Computed values

Compound; Case; Theory; Remark; E_TS − E_IS, with the reactants adsorbed separately as the initial state [eV]
the reaction Ir(EtCp)(cod)* + O* → Ir(cyclo[CCH2CH2CHCHCH2CH2CH])(EtCp)* + OH* on Ir(111) precovered with 5.0 O per nm²; 1.61 nm² cell, cod: 1,5-cyclooctadiene; RPBE//rev-vdW-DF2; "a lower path, on which other bonds change too, may exist; only an estimate, as no saddle converged"; 1.74
Al(N(CH3)2)2(ads) + ZrF4(ads) → Al(N(CH3)2)2F(ads) + ZrF3(ads) on Al-terminated D0₂₃-ZrAl3(110); -; RPBE//rev-vdW-DF2; -; 0.84
RhCl3* + H* → RhCl2* + HCl* over Rh(111) at an H precoverage of 11.9 per nm²; A = 1.01 nm²; RPBE//rev-vdW-DF2; "the barrier may be too high, as the path starts above the reactants' lowest state; the barrier may be too low, as DFT didn't follow the whole path; DFT didn't follow the whole path"; 1.44
the reaction MoOCl4* + SiI3* → MoOCl3* + SiClI3* on Si-terminated hexagonal MoSi2(10-11); -; r2SCAN+rVV10//rev-vdW-DF2; "the same calculation in rev-vdW-DF2 missed its lab check; the surface itself rearranges; an adsorbate has partly split; the path may rise further; only an estimate, as no saddle converged; further bonds break past the saddle"; 2.16